Calculated properties

Al2CoPt2RuTi2 (space group #21) / HSE06 hybrid DFT (remark: doubtful: the cell and its end members may not have kept one structure) / ΔH_mix relative to TiCoPtAl (I-4m2) and TiRuPtAl (I-4m2) -110.3 meV per atom